Computed values

DFT (PBEsol) run on Sr2Mg2SiGe in P21/m finished: atomic volume = 25 Å^3/atom